First-principles data

We ran r²SCAN on monoclinic TiNi₄Ge [#12] and found that its wavelength (dip in reflectance) is 580 nm and its reflectance (dip in reflectance) is 50 %.

We ran r²SCAN on cubic Co₇Zn [#225] and found that its wavelength (dip in reflectance) is 430 nm and its reflectance (dip in reflectance) is 49 %.

When Ru2ZnSb [Fm-3m] is calculated with r²SCAN, the wavelength (dip in reflectance) is 420 nm and the reflectance (dip in reflectance) is 40 %.

When monoclinic Ca₂PdAs₂ [#12] is calculated with r²SCAN, the wavelength (dip in reflectance) is 430 nm and the reflectance (dip in reflectance) is 38 %.

When orthorhombic La₄P₃O₄ [#38] is calculated with r²SCAN, the wavelength (dip in reflectance) is 620 nm and the reflectance (dip in reflectance) is 17 %.

When cubic indium(II) telluride [#221] is calculated with r2SCAN+rVV10, the wavelength (dip in reflectance) is 540 nm and the reflectance (dip in reflectance) is 27 %.

We ran r²SCAN on hexagonal SrPdAs [#187] and found that its wavelength (dip in reflectance) is 690 nm and its reflectance (dip in reflectance) is 32 %.

We ran r²SCAN on tetragonal ScMgSb [#129] and found that its wavelength (dip in reflectance) is 390 nm and its reflectance (dip in reflectance) is 38 %.

When rhombohedral Y₂Co₃Ru [#166] is calculated with r²SCAN, the wavelength (dip in reflectance) is 620 nm and the reflectance (dip in reflectance) is 56 %.

We ran r²SCAN on orthorhombic Zr₂PdN [#63] and found that its wavelength (dip in reflectance) is 400 nm and its reflectance (dip in reflectance) is 39 %.

When cubic ScZrPd₂ [#225] is calculated with r²SCAN, the wavelength (dip in reflectance) is 420 nm and the reflectance (dip in reflectance) is 23 %.

We ran r²SCAN on cubic TiPtCuIn [#216] and found that its wavelength (dip in reflectance) is 460 nm and its reflectance (dip in reflectance) is 39 %.

When monoclinic Sc₆CO₅ [#12] is calculated with r²SCAN, the wavelength (dip in reflectance) is 400 nm and the reflectance (dip in reflectance) is 4 %.

We ran r2SCAN+rVV10 on orthorhombic KNaAsSe₃ [#63] and found that its wavelength (dip in reflectance) is 600 nm and its reflectance (dip in reflectance) is 16 %.

We ran r²SCAN on orthorhombic Y₄RuGe₈ [#25] and found that its wavelength (dip in reflectance) is 460 nm and its reflectance (dip in reflectance) is 44 %.

When orthorhombic LaMgAuGa₂ [#44] is calculated with r²SCAN, the wavelength (dip in reflectance) is 400 nm and the reflectance (dip in reflectance) is 53 %.

When Sr4Ta3VO12 [Im-3m] is calculated with r2SCAN+U, the wavelength (dip in reflectance) is 470 nm and the reflectance (dip in reflectance) is 3 %.

When orthorhombic TiRu₆Ga₅ [#65] is calculated with r²SCAN, the wavelength (dip in reflectance) is 670 nm and the reflectance (dip in reflectance) is 35 %.

When monoclinic Sc₂GaGe [#11] is calculated with r²SCAN, the wavelength (dip in reflectance) is 660 nm and the reflectance (dip in reflectance) is 39 %.

When cubic YbNiCu₄ [#216] is calculated with r²SCAN, the wavelength (dip in reflectance) is 720 nm and the reflectance (dip in reflectance) is 59 %.

When orthorhombic VCo₅ [#65] is calculated with r²SCAN, the wavelength (dip in reflectance) is 550 nm and the reflectance (dip in reflectance) is 59 %.

When orthorhombic ZrRhIrPt [#47] is calculated with r²SCAN, the wavelength (dip in reflectance) is 600 nm and the reflectance (dip in reflectance) is 47 %.

We ran r²SCAN on orthorhombic LaAgIn₂ [#63] and found that its wavelength (dip in reflectance) is 520 nm and its reflectance (dip in reflectance) is 44 %.

We ran r²SCAN on rhombohedral Y₄Cu₂AgAl [#166] and found that its wavelength (dip in reflectance) is 430 nm and its reflectance (dip in reflectance) is 39 %.

When cubic TiPdPtCu [#216] is calculated with r²SCAN, the wavelength (dip in reflectance) is 410 nm and the reflectance (dip in reflectance) is 48 %.

We ran r²SCAN on LaPdGa3Ge [I4mm] and found that its wavelength (dip in reflectance) is 720 nm and its reflectance (dip in reflectance) is 52 %.

We ran r²SCAN on YAgGa2Al2 [P-3m1] and found that its wavelength (dip in reflectance) is 460 nm and its reflectance (dip in reflectance) is 57 %.

We ran r²SCAN on Y3Hf3CoTe2 [P-62m] and found that its wavelength (dip in reflectance) is 470 nm and its reflectance (dip in reflectance) is 39 %.

When CaNiGe [P4/nmm] is calculated with r²SCAN, the wavelength (dip in reflectance) is 440 nm and the reflectance (dip in reflectance) is 36 %.

We ran r²SCAN on orthorhombic La₂RhGa₃ [#69] and found that its wavelength (dip in reflectance) is 550 nm and its reflectance (dip in reflectance) is 42 %.

When cubic MnFe₃ [#223] is calculated with r²SCAN, the wavelength (dip in reflectance) is 510 nm and the reflectance (dip in reflectance) is 53 %.

We ran r²SCAN on Ca2AuIn [P4/mmm] and found that its wavelength (dip in reflectance) is 460 nm and its reflectance (dip in reflectance) is 43 %.